DFT results

trigonal LiCeSnCl₆ [P3̄1c, #163] / r²SCAN+U / m_e* (DOS) 20 m0 / effective conduction band density of states (300 K) 2.2e+21 per cm³ / energy separation to the next conduction band of the same spin 0.00 eV / exchange splitting between the conduction band minima of the two spin channels 0.76 eV / valence-band density-of-states effective mass 28 m0 / effective density of states at the valence band edge at 300 K 3.8e+21 per cm³
orthorhombic TbYAg₂Se₄ [Cmm2, #35] / r²SCAN / m_e* (DOS) 0.40 m0 / effective conduction band density of states (300 K) 6.3e+18 per cm³ / energy of the next conduction band above the lowest one 0.25 eV / effective hole mass 0.60 m0 / valence-band density-of-states effective mass 0.58 m0 / effective density of states at the valence band edge at 300 K 1.1e+19 per cm³
HgInUBr6 [P-31c] / r²SCAN+U / m_e* (DOS) 13 m0 / effective conduction band density of states (300 K) 1.2e+21 per cm³ / energy separation to the next conduction band of the same spin 0.00 eV / effective hole mass 4.8 m0 / valence-band density-of-states effective mass 4.3 m0 / effective density of states at the valence band edge at 300 K 2.2e+20 per cm³
triclinic C₈H₁₈Cl₃O₅Pr [P1̄, #2] / r²SCAN+rVV10 / m_e* (DOS) 15 m0 / effective conduction band density of states (300 K) 1.4e+21 per cm³ / energy of the next conduction band above the lowest one 0.04 eV / effective hole mass 6.9 m0 / valence-band density-of-states effective mass 7.1 m0 / effective density of states at the valence band edge at 300 K 4.7e+20 per cm³
LaCuO3 [P21/c] / r²SCAN / m_e* (DOS) 12 m0 / effective conduction band density of states (300 K) 1e+21 per cm³ / energy of the next conduction band above the lowest one 0.00 eV / effective hole mass 3.6 m0 / valence-band density-of-states effective mass 7.9 m0 / effective density of states at the valence band edge at 300 K 5.5e+20 per cm³
orthorhombic La₅C₂Br₉ [Pnma, #62] / r²SCAN+rVV10 / m_e* (DOS) 9.3 m0 / effective conduction band density of states (300 K) 7.1e+20 per cm³ / energy of the next conduction band above the lowest one 0.00 eV / effective hole mass 2.6 m0 / valence-band density-of-states effective mass 3.1 m0 / effective density of states at the valence band edge at 300 K 1.4e+20 per cm³
SbPS4 [P-1] / r²SCAN+rVV10 / m_e* (DOS) 2.8 m0 / effective conduction band density of states (300 K) 1.2e+20 per cm³ / energy of the next conduction band above the lowest one 0.00 eV / effective hole mass 3.8 m0 / valence-band density-of-states effective mass 3.5 m0 / effective density of states at the valence band edge at 300 K 1.6e+20 per cm³
monoclinic MnTiVSe₂S₂ [Cm, #8] / r²SCAN / m_e* (DOS) 5.3 m0 / effective conduction band density of states (300 K) 3.1e+20 per cm³ / energy separation to the next conduction band of the same spin 0.34 eV / effective hole mass 3.4 m0 / valence-band density-of-states effective mass 6.4 m0 / effective density of states at the valence band edge at 300 K 4.1e+20 per cm³
rhombohedral NaSr₃NbO₆ [R3̄c, #167] / r²SCAN / m_e* (DOS) 4.2 m0 / effective conduction band density of states (300 K) 2.2e+20 per cm³ / energy of the next conduction band above the lowest one 0.00 eV / effective hole mass 4.0 m0 / valence-band density-of-states effective mass 8.1 m0 / effective density of states at the valence band edge at 300 K 5.8e+20 per cm³
monoclinic Ga₂I₃ [P2₁/c, #14] / r²SCAN+rVV10 / m_e* (DOS) 4.8 m0 / effective conduction band density of states (300 K) 2.7e+20 per cm³ / energy of the next conduction band above the lowest one 0.00 eV / effective hole mass 1.2 m0 / valence-band density-of-states effective mass 2.2 m0 / effective density of states at the valence band edge at 300 K 8.3e+19 per cm³
LiBaInSb2 [I-4m2] / r²SCAN+rVV10 / m_e* (DOS) 0.69 m0 / effective conduction band density of states (300 K) 1.4e+19 per cm³ / energy of the next conduction band above the lowest one 0.34 eV / effective hole mass 0.14 m0 / valence-band density-of-states effective mass 0.42 m0 / effective density of states at the valence band edge at 300 K 6.7e+18 per cm³
orthorhombic RhPSe [Pca2₁, #29] / r²SCAN / m_e* (DOS) 1.1 m0 / effective conduction band density of states (300 K) 3e+19 per cm³ / energy of the next conduction band above the lowest one 0.06 eV / effective hole mass 0.55 m0 / valence-band density-of-states effective mass 1.8 m0 / effective density of states at the valence band edge at 300 K 6.2e+19 per cm³